Simulation summary

crystal	space group	case	method	remark	mean nearest-neighbor separation [Å]	extent of the slab's atomic coordinates along the surface normal [Å]	minimum interatomic distance [Å]
Sc4O3Se2S	C2	(100) surface, 13.2 Å film	DFT-PBE	doubtful: the cells may differ in a second way, such as a distortion that only some of them made, so their differences needn't come from the stated change	2.172	12.95	1.935
NbP	I41md	(110) surface, 7.0 Å film	DFT-PBEsol	-	2.447	5.952	2.376
trigonal Te (0001) surface	P3_121	4.0 Å thick film	DFT (LDA)	-	2.593	1.576	2.593
KLaTi2O6	I-42m	(100) surface, 8.2 Å film	DFT-PBEsol	-	1.993	7.507	1.763